Calculated properties

Task: estimate the LDA result for ReTaS2Se2 in P3m1, #156.
Answer: N(E) within ~0.2 eV of EF 0.767 states/eV per atom and largest single-site spin moment (m_max) 0.000 μ_B

Task: estimate the RPBE result for Sn3Ge5 in Pm.
Answer: N(E) within ~0.2 eV of EF 0.137 states/eV per atom

Q: What does PBEsol give for CrMo2TiB4 in Amm2, #38 (-1% biaxial strain in the (100) plane)?
A: The N(E) within ~0.2 eV of EF is 0.554 states/eV per atom.

Task: estimate the r2SCAN result for MoTiS3 in P21/m, #11 (-1.5% biaxial strain in the (001) plane).
Answer: N(E) within ~0.2 eV of EF 0.344 states/eV per atom, E_strained − E_unstrained 5.012 meV/atom and average in-plane stress (σxx + σyy)/2 (tensile > 0) -3.003 GPa

Task: estimate the r2SCAN result for Lu2NiSiS6 in P4/mmm.
Answer: N(E) within ~0.2 eV of EF 0.348 states/eV per atom

Task: estimate the revTPSS result for IrRu3 in Pmm2, #25 (+4.5% biaxial strain in the (001) plane).
Answer: N(E) within ~0.2 eV of EF 0.982 states/eV per atom

Task: estimate the PBE result for InCoNb2S2 in Pm, #6 (+1.5% biaxial strain in the (001) plane).
Answer: N(E) within ~0.2 eV of EF 0.521 states/eV per atom, E_strained − E_unstrained 4.287 meV/atom and average in-plane stress (σxx + σyy)/2 (tensile > 0) 2.893 GPa

Q: What does LDA give for WVSi4 in Cmmm, #65 (+0.5% uniaxial strain along [100])?
A: The N(E) within ~0.2 eV of EF is 0.326 states/eV per atom.

Task: estimate the r2SCAN result for Co7Fe in P4/mmm, #123.
Answer: N(E) within ~0.2 eV of EF 0.662 states/eV per atom, spin polarisation near the Fermi level -62.16 % and largest single-site spin moment (m_max) 2.832 μ_B

Q: What does PBE give for Heusler MnNi2Ge in Fm-3m (at 10 GPa)?
A: The N(E) within ~0.2 eV of EF is 0.663 states/eV per atom, the mean Fermi speed is 4.024 10⁵ m/s, the spin polarisation near the Fermi level is -26.00 % and the largest single-site spin moment (m_max) is 3.320 μ_B.

Q: What does PBEsol give for GeWO5 in Amm2, #38?
A: The N(E) within ~0.2 eV of EF is 0.120 states/eV per atom.

Q: What does r2SCAN give for TaZrC2 in R-3m, #166?
A: The N(E) within ~0.2 eV of EF is 0.272 states/eV per atom and the mean Fermi speed is 7.651 10⁵ m/s.